Computed values

| Compound | Symmetry | Theory | Result |
|---|---|---|---|
| CsTaS3 | No. 186 | r2SCAN+rVV10 | conduction-band effective mass parallel to the ab plane 1.8 m₀; effective mass of electrons along the crystallographic c axis 1.4 m₀ |
| Cu2MnO5 | No. 2 | HSE06 | largest unsigned sphere-projected magnetic moment among manganese sites 1.51 Bohr magnetons; largest unsigned sphere-projected magnetic moment among copper sites 1.01 Bohr magnetons; largest unsigned sphere-projected magnetic moment among oxygen sites 0.26 Bohr magnetons |
| SrCaF4 | I41/amd | r2SCAN | F 2p electron count per atom (filled states) 5.8; VBM-referenced center of mass of the occupied F 2p partial DOS -0.97 eV |
| Pt5SnSi | No. 123 | r2SCAN | Pt 5d electron count per atom (filled states) 9.1; centre of gravity of the occupied Pt 5d states with respect to the Fermi energy -3.64 eV; Sn 5s electron count per atom (filled states) 1.4; centre of gravity of the occupied Sn 5s states with respect to the Fermi energy -8.38 eV; Sn 5p electron count per atom (filled states) 2.5; centre of gravity of the occupied Sn 5p states with respect to the Fermi energy -5.27 eV |
| La12Co6Ni | No. 204 | r2SCAN | number of interstitial electrons per formula unit 0.55 |
| Fr2NaGaP2 | No. 72 | r2SCAN+rVV10 shifted to the HSE06 gap | long-wavelength refractive index 2.66; ion-clamped dielectric constant 7.09; refractive index at 589 nm 3.17; Δn(λ → ∞) 0.152; Δn at 589 nm 0.233; lowest photon energy with direct absorption coefficient α_dir ≥ 1 μm⁻¹ 1.93 eV |
| B8O | No. 12 | r2SCAN | volume 7 Å^3/atom |
| K4Tl2S5 | No. 2 | r2SCAN+rVV10 | calculated Eg^dir 1.75 eV; calculated Eg (with SOC) 1.76 eV |